First-principles data

compound; space group; case; theory; remark; result; experiment
Ir₃La₂Pd₄; Fmmm; -; r²SCAN-L; doubtful: it includes the strain energy of another functional's geometry; formation energy from the elements -0.57 eV per atom; -
ordered Cd₀.₃₇₅Zn₀.₆₂₅S₀.₇₅Te₀.₂₅; P3m1; -; PBEsol; doubtful: the gap is so narrow that the bands may be inverted; orientationally averaged effective hole mass (harmonic average) 0.266 m0; -
Mn₂Ni₆Pt; C2/m; -; PBEsol+DMFT; -; "largest paramagnetic-state d-shell local moment at long times 3.565 Bohr magnetons; largest instantaneous d-shell moment m_inst 3.721 Bohr magnetons"; -
HP1-SiS2; P21/c; -; HSE06+D3; -; "unit-cell parameter a 6.399 Å; lattice parameter b 7.883 Å; unit-cell parameter c 5.863 Å; ρ 2.133 g cm⁻³; mean nearest-neighbour (NN) spacing 2.123 Å; interaxial angle β in the conventional cell 103.9 deg"; SiS2 (orthorhombic, Ibam): density = 2.02 g/cm³
C₂CoSc; Amm2; -; MACE-MPA-0 (machine-learned potential); -; wavenumber of the lowest-lying optical phonon at the Brillouin zone centre (negative if imaginary) 209.4 cm⁻¹; -
Al₅Rh₂Ti; Cm; -; PET-MAD-S 1.6 (machine-learned potential); -; volume 15.0 Å3/atom; -
O₆Pb₃Sn; R3; -; rev-vdW-DF2; without LO-TO splitting; top zone-centre optical mode 558 cm⁻¹; -
AgCu₂Ir₃; P3m1; lattice parameters set to Co₃AgCu₂ values; PBEsol; -; density of states within about 0.2 eV of the Fermi energy 0.677 states/eV per atom; -
CaMg6Lu; P-6m2; -; PBEsol+SOC; -; density of states within about 0.2 eV of the Fermi energy 0.770 states/eV per atom; -
BeCN₂; I4̄2d; -; PET-OMat-S (machine-learned potential); -; "elastic modulus C44 45.22 GPa; ν_VRH 0.294; longitudinal wave velocity of the polycrystalline aggregate 9.165 km s⁻¹; v_t (polycrystal) 4.950 km s⁻¹; θ_D from the mean sound velocity 773.5 K"; -
Sr3Al2O6; I4/mmm; -2.4% biaxial strain in the (100) plane; rigid-ion Morse (force field); -; volume 12.8 Å3/atom; -
AlGaInN₃; P3m1; -; PBEsol; -; K_0 168 GPa; -
AgClK₂; Cmcm; [001], [100] shear strain component = +6.75%; r2SCAN; -; "mean nearest-neighbour (NN) spacing 3.023 Å; shortest Cl–neighbor distance in the first coordination shell 3.098 Å; d_max from Cl to its first coordination shell 3.349 Å"; -
NiSi2; Fm-3m; +1.5% biaxial strain in the (001) plane, other dimensions held; GFN1-xTB (tight binding); without LO-TO splitting; top zone-centre optical mode 175 cm⁻¹; -
GaAlP2; P3m1; +2% biaxial strain in the (0001) plane; PBEsol; -; "unit-cell parameter a 3.923 Å; unit-cell parameter c 6.278 Å; ρ 3.149 g cm⁻³; mean nearest-neighbour (NN) spacing 2.376 Å; shortest Ga–neighbor distance in the first coordination shell 2.371 Å; d_max from Ga to its first coordination shell 2.392 Å"; -
CSe₂; Pbcn; pressurized to 6 GPa; r²SCAN+D3(BJ); -; volume 21.2 Å3/atom; -